transition-state theory on RPBE with r2SCAN+rVV10's prefactor predicts that a single Ru adatom on W(110) with Sb in a quarter of its top layer (remark: not checked against measurements; the adatom is metastable, as it's lower once it enters or rearranges the surface; the adatom is partly embedded, or the surface buckles under it; the added element's arrangement is assumed) has a per-path rate constant for hopping in the lowest-barrier direction at 25 °C of 1.2e-08 s⁻¹, a per-path rate constant for hopping in the lowest-barrier direction at 100 °C of 0.00014 s⁻¹, a per-path rate constant for hopping in the lowest-barrier direction at 250 °C of 6.2 s⁻¹ and a per-path rate constant for hopping in the lowest-barrier direction at 400 °C of 2300 s⁻¹. rev-vdW-DF2 gives the elementary step *RuCl₄ + *AlH₂ → *AlH₂Cl + *RuCl₃ on the Ru(0001) surface (remark: this method puts whole depositions too far uphill) a reaction energy for separately adsorbed reactants and products of -0.36 eV. HSE06 gives an interstitial O atom paired with interstitial C (Oᵢ–Cᵢ) in 4H-SiC (4H polytype, charge -1, spin 1/2, about Cs symmetry, nucleus: Si with 4 C at 1.82 to 1.93 Å and 1 O at 1.93 Å, 1.82 Å from the atom with the most spin) a site spin magnetisation (Voronoi-cell integration) of 0.024 electrons, a s-orbital spin population in the atom's PAW sphere of -0.003 electrons, an integrated p spin density inside the atomic PAW sphere of -0.006 electrons and a d contribution to the site's PAW-sphere spin magnetisation of 0.014 electrons. RPBE ΔSCF on r2SCAN+rVV10 geometries predicts that a C atom (in C2H6ClSi; bonded to 3 H and Si; one of 2 alike) of reacted SiMe2Cl2 (split into C2H6ClSi (on Co) and Cl (on Co and Si)) on bare CoSi2(111), ending in a Si-Co-Si trilayer (coverage 0.91 per nm²) (remark: not checked against measurements; other products may be lower) has a core-level C 1s binding-energy shift (relative to C bonded to 3 H and Si in gaseous SiMe2Cl2, after adding the adsorbate-free surface's work function) of -2.26 eV. rev-vdW-DF2 predicts that the reaction CH3NC(CH3)NCH* → CH3NC(CH3)NC* + H* on Rh(111) (remark: this method missed its lab check; no saddle, as the path falls straight to the products) has a ΔE_max of the proposed path vs. adsorbed reactant of 0.59 eV. ωB97X-D3(BJ) gives the gas-phase reaction MoOF4 + Si(OH)(OSiH3)3 → MoO(OSi(OSiH3)3)F3 + HF (second reactant: a molecular model of a lone silanol; surface modeled: silica) (remark: the new group bends back onto the metal, which a surface may not allow) a length of the newly formed Mo–O bond in the first product of 1.84 Å, a Mayer bond order of the new Mo-O bond in the first product of 0.98 and a q_Hirshfeld(Mo) in product 1 of 1.07 e. HSE06-D3(BJ)//r2SCAN+rVV10 with a CCSD(T) cluster correction predicts that the etch step (*Si)3Si(CH3) + H2O(g) + H2O(g) → (*Si)3Si(OH) + CH4(g) + H2O(g) (H2O replacing CH3, with a second H2O as the proton's relay) on CH₃-terminated Si(111) (one CH₃ per top-layer Si) (1.15 nm² slab model) (remark: not checked against measurements) has a co-adsorption energy of the two reactant molecules (negative if bound) of -0.42 eV, a reaction energy from separated reactants to separated products of -0.86 eV, an energy of the adsorbed products relative to the separated reactants of -1.23 eV and an energy to remove the two co-adsorbed product molecules to the gas phase of 0.36 eV. RPBE//rev-vdW-DF2 gives an overlayer of CH₃O on Al-terminated Al₃Ta(110) (lateral cell area: 1.4 nm²) (remark: not checked against measurements; the surface itself rearranges; lies above a mixture of thinner and denser layers in rev-vdW-DF2) an adsorbate formation energy, averaged over all adsorbates at 12.2/nm², with respect to CH₄(g), H₂O(g) and H₂(g) of 1.08 eV. ωB97M-V//PBE0-D3(BJ) predicts that the gas-phase reaction SeH(NHtBu) → SeH(NH2) + Me2C=CH2 (remark: not checked against measurements) has a reaction enthalpy at 298 K of 74.2 kJ/mol, a reaction Gibbs free energy at 298 K and 1 bar of 23 kJ/mol, a reaction Gibbs free energy at 500 K and 1 bar of -13 kJ/mol and a reaction Gibbs free energy at 700 K and 1 bar of -47 kJ/mol. HSE06 on r2SCAN geometries gives GaAs (F-43m) at 6.25% Be occupancy of the Ga site (1.4×10²¹ Be atoms per cm³) (neutral dopants in a periodic supercell, undoped r2SCAN lattice parameters, without SOC) (remark: this method missed its lab check) a theoretical shift in bandgap energy from the undoped to the doped crystal (host-like band edges) of 0.032 eV. rev-vdW-DF2//r2SCAN+rVV10 gives the reaction IiPr → C9H15N2* + H* (by C-H scission; IiPr = 1,3-diisopropylimidazol-2-ylidene) on bare Cu(111) (1.48 nm² cell) (remark: r2SCAN+rVV10 missed its lab check on barriers) an activation barrier from the adsorbed state of 1.45 eV and a ΔETS (vs. separated reactants) of -0.49 eV. DLPNO-CCSD(T)/CBS//B3LYP-D4 plus ωB97M-V/SMD solvation gives the aqueous cleavage of the Si-H bond of Si(SiH3)(PH2)(OH)-H (a cluster model of silicon with phosphorus) by HF2⁻ (plus 3 explicit H2O, etchant conc. 1 M, proceeding associatively) (remark: this method missed its lab check) an activation free energy at 25 °C (largest rise from the reactants or any earlier minimum) of 64.3 kJ/mol and a log10 of the per-bond transition state theory rate in s⁻¹ at 25 °C in 1 M etchant of 1.5. ωB97M-V without VV10//ωB97X-D3(BJ) gives gaseous Co(MeCp) (name: (methylcyclopentadienyl)cobalt) (remark: not checked against measurements) an α_iso (static, electronic) of 13.5 Å³. HSE06-D3//r2SCAN+rVV10 gives SiH₂ on the (101) face of low-cristobalite SiO₂ bearing 4.9 single silanol groups per nm² (coverage 0.61 per nm², reacted: SiOH3 (with OH from the surface, on Si)) (remark: the same calculation in r2SCAN+rVV10 missed its lab check; other products may be lower) an adsorption energy of the reacted state relative to the gas-phase molecule (negative if exothermic) of -2.60 eV. ωB97X-D3(BJ) gives gaseous NCl⁺ (doublet, cation of: nitrogen monochloride) a stockholder (Hirshfeld) charge on N of 0.28 e, a stockholder (Hirshfeld) charge on Cl of 0.72 e, a Hirshfeld spin population on the N atom of 0.72 and a Hirshfeld spin population on the Cl atom of 0.28. transition-state theory on r2SCAN+rVV10 predicts that the reaction O-H* + Ru(tmm)(CO)3 → O-Ru(CO)3(tmm·H)* (Ru(tmm)(CO)3 = tricarbonyl(trimethylenemethane)ruthenium) at a full inhibitor layer of 3-hexyne (bound by hexyne + H* → C6H11*; 2.8 per nm²) on Cu₂O(100) with 5.6 bridging OH/nm² (model of native copper oxide) (lateral cell area 1.43 nm², under 10 Pa of gas) (remark: not checked against measurements; the product can fall back, so it assumes a further step that takes 1 s; with estimated vibrations) has a log₁₀ of the net reaction rate per surface site (s⁻¹) at 150 °C, side reactions ignored of -28.8, a log₁₀ of the net reaction rate per surface site (s⁻¹) at 250 °C, side reactions ignored of -26.0 and a log₁₀ of the net reaction rate per surface site (s⁻¹) at 350 °C, side reactions ignored of -24.0. r2SCAN gives an O atom (bonded to 1 Ga and 2 Zn; 3.83 Å from the defect) at an O vacancy (charge +2; the missing O was bonded to 1 In, 1 Ga and 2 Zn; nearest metals Zn at 2.4 Å, Zn at 2.4 Å, Ga at 2.6 Å, Zn at 3.3 Å and Ga at 3.4 Å) in amorphous multicomponent oxide with In, Ga and Zn cations in a mole ratio of 1:1:2 (remark: not checked against measurements; a learned potential made the glass; includes a lasting rearrangement of the glass; without the cell's charged background, about 0.2 eV higher per unit of positive charge; with the core hole its sign may differ) an initial-state ΔBE(O 1s) vs. the O mean in the defect-free film of -0.64 eV and a ΔEB(O 1s, initial state) with respect to the same site in the defect-free cell of -0.22 eV. PBE0-D3(BJ)//ωB97X-D3(BJ) predicts that the gas-phase ion-pair formation e⁻ + GeCl4(PMe3) → GeCl4⁻ + PMe3⁺ + e⁻ (remark: not checked against measurements) has a thermodynamic energy threshold E_thr at 0 K of 6.13 eV. PBE0-D3(BJ)//ωB97X-D3(BJ) predicts that the gas-phase dissociation Ta(tBu)Cl4 → Ta(tBu)Cl3 + Cl (remark: not checked against measurements) has a bond cleavage energy at 0 K of 3.67 eV. CCSD(T)//ωB97X-D3(BJ) gives gaseous VO(NH2)3 (name: triamidooxovanadium) (remark: not checked against measurements; a large triples correction) a vertical electron affinity of -0.24 eV, an adiabatic electron affinity (AEA) of 0.88 eV and a VDE (anion) of 1.61 eV. transition-state theory with Eckart tunneling on ωB97M-V//ωB97X-D3(BJ) predicts that the gas-phase reaction Ru(tmm)(CO)2 + Si(NH2)(OSiH3)3 → RuH(NHSi(OSiH3)3)(tmm)(CO)2 (second reactant: a molecular model of an amino group on oxide; surface modeled: silicon oxynitride; tmm: trimethylenemethane) (remark: not checked against measurements; in ωB97M-V at 300 °C it's limited by the product's own Gibbs energy, so only an upper bound; the pair has a much lower bound form, so the molecule may stay on the site instead; a species has a lower, rearranged form; needs a change of spin, so may be far slower; a species is a high-lying triplet, not what would really form) has a log10 of the singlet-channel high-pressure limiting rate coefficient in cm³ molecule⁻¹ s⁻¹ at 100 °C of -36.3, a log10 of the singlet-channel high-pressure limiting rate coefficient in cm³ molecule⁻¹ s⁻¹ at 200 °C of -32.0, a log10 of the singlet-channel high-pressure limiting rate coefficient in cm³ molecule⁻¹ s⁻¹ at 300 °C of -29.1 and a log10 of the singlet-channel high-pressure limiting rate coefficient in cm³ molecule⁻¹ s⁻¹ at 400 °C of -27.0. r2SCAN+rVV10 with spin–orbit coupling gives interstitial Se inside the layer of free-standing Janus 2H-MoSSe monolayer (remark: the same atoms are lower as another defect; such values missed their lab check) a charge-state transition level (+/2+) referenced to the VBM of -0.31 eV, a charge-state transition level (+/2+) under the CBM of 1.91 eV, an ε(+2/+1) vs. vacuum of -6.12 eV, a charge-state transition level (0/+) referenced to the VBM of 0.35 eV, a charge-state transition level (0/+) under the CBM of 1.25 eV and an ε(+1/0) vs. vacuum of -5.47 eV. r2SCAN+rVV10//rev-vdW-DF2 gives the decomposition of HCN* into CH* and N* over Hf/N-terminated HfN(100) (remark: not checked against measurements; the program warned about an electronic state) a reaction energy for separately adsorbed reactants and products of 1.72 eV. harmonic transition-state theory on RPBE//rev-vdW-DF2 predicts that NH₂NH* → NH₂* + NH* on N/Ti-terminated TiN(100) has a log10 k_fwd (s⁻¹) at 200 °C of 5.4, a log10 k_fwd (s⁻¹) at 300 °C of 6.9, a log10 k_fwd (s⁻¹) at 400 °C of 7.9 and a log10 kb (s⁻¹ per site, unit coverages) at 300 °C of -3.6. r2SCAN+rVV10 predicts that pseudomorphic tantalum on a bare MgO (100) surface (remark: this method missed its lab check on wetting) has a layer 1 addition energy per atom, relative to the equilibrium bulk metal (negative: wets) of 2.52 eV, an incremental formation energy per atom of layer 2 vs. unstrained bulk metal of -0.08 eV, an incremental formation energy per atom of layer 3 vs. unstrained bulk metal of 0.22 eV, an areal energy cost of depositing the first monolayer from the bulk metal (negative if favorable) of 4.58 J/m^2 and an Eb(1 ML) = (E_slab + N E_atom − EML/slab)/N of 5.79 eV. r2SCAN predicts that an O atom (neighbours Ga at 1.80 Å (which has 3 O), Zn at 1.93 Å (4 O), Zn at 1.95 Å (4 O); 2.88 Å from the defect) at an O vacancy holding two H (charge 0; as two H on metals; the missing O was bonded to 2 Ga and 1 Zn; nearest metals Ga at 1.7 Å, Ga at 1.9 Å, Zn at 3.4 Å, In at 3.9 Å and Ga at 4.1 Å) in low-density amorphous structure of InGaZnO₄ at 5.24 grams per cubic centimetre (remark: not checked against measurements; a learned potential made the glass; with the core hole its sign may differ) has an initial-state ΔBE(O 1s) vs. the O mean in the defect-free film of -0.51 eV and a ΔEB(O 1s, initial state) with respect to the same site in the defect-free cell of 0.43 eV. HSE06 (partly with r2SCAN force constants) + T-matrix and Boltzmann transport gives a Cr-for-B substitution (CrB) in cubic BAs (net charge: +1, unpaired electrons: 2, free-carrier scattering omitted) (remark: the same calculation in r2SCAN missed its lab check on dopants that give free carriers; leaves out scattering by the defect's spin or reorientation; rough, as it's largely extrapolated to long waves; from a small supercell, whose images affect the defect strongly) a lattice thermal conductivity κL (300 K, 1e21 defects/cm³) of 37.8 W m-1 K-1. r2SCAN+rVV10 gives GaMe3 adsorbed on chlorinated monoclinic HfO2(-111), with 2.3 terminal Cl and 6.9 bridging Cl per nm² (coverage 0.76 per nm², intact) a net charge of the adsorbed species by Bader partitioning of -0.02 e and a ΔE_vac on adsorption of 0.20 eV. HSE06 gives Mg/Sn co-substituted wurtzite AlN with cation-site fractions of 8.33% Mg and 8.33% Sn (zero pressure, one Al₄₀Mg₄Sn₄N₄₈ SQS) (remark: this method missed its lab check) a theoretical band gap Eg (counting any defect levels) of 3.78 eV. r2SCAN gives an O atom (bonded to 3 Ga and 1 Zn; to 3 Ga without the defect; 3.72 Å from the defect) at an O vacancy (charge +2; the missing O was bonded to 3 Ga; nearest metals Ga at 2.3 Å, Ga at 2.3 Å, Ga at 2.6 Å, Ga at 2.8 Å and Ga at 3.5 Å) in gallium zinc oxide (amorphous, 5 Ga per 1 Zn) (remark: not checked against measurements; a learned potential made the glass; without the cell's charged background, about 0.2 eV higher per unit of positive charge; with the core hole its sign may differ) an initial-state ΔBE(O 1s) vs. the O mean in the defect-free film of -0.40 eV and a ΔEB(O 1s, initial state) with respect to the same site in the defect-free cell of 0.02 eV. PBE0-D3(BJ)//ωB97X-D3(BJ) predicts that the splitting of a free HOF molecule into neutral OF and H fragments (remark: not checked against measurements) has a bond cleavage energy at 0 K of 3.98 eV. scalar-relativistic r2SCAN gives an isolated system of two neutral platinum atoms (spin treatment: unrestricted, state: lowest found) an expectation value of the S² operator with the atoms 1 Å apart of 2.01, an expectation value of the S² operator with the atoms 1.1 Å apart of 2.01, an expectation value of the S² operator with the atoms 1.2 Å apart of 2.01, an expectation value of the S² operator with the atoms 1.3 Å apart of 2.01, an expectation value of the S² operator with the atoms 1.4 Å apart of 2.02 and an expectation value of the S² operator with the atoms 1.5 Å apart of 2.05.